Calculated properties

According to HSE, the Nb_Si defect in 4H-CSi (4H polytype, charge 0, spin 1/2, on the quasi-cubic site of Si, about C1 symmetry, nucleus: Nb with 4 C at 2.02 to 2.12 Å, part of the defect and with the most spin) (remark: transition-metal guests' couplings missed their lab check; not fully relaxed; much of the isotropic part may be the PAW potential's error; the PAW potential put a test molecule's isotropic part far off; the orbital term is left out, and may be large) has an isotropic ⁹³Nb hyperfine coupling a of -134 MHz.

According to DD-PBE0 on HSE06 geometries, the (N_O + Nb_Hf) complex in monoclinic HfO2 (charge +1, spin 1/2, on the O site with 3 Hf at a mean 2.08 Å, about C1 symmetry, nucleus: Nb with 6 O at 1.92 to 2.20 Å and 1 N at 2.01 Å, part of the defect, 2.01 Å from the atom with the most spin) (remark: transition-metal guests' couplings missed their lab check; this charge is never the stable one) has an isotropic ⁹³Nb hyperfine coupling a of -46.8 MHz and an axial ⁹³Nb hyperfine coupling b (A∥ = a + 2b) of -2.91 MHz.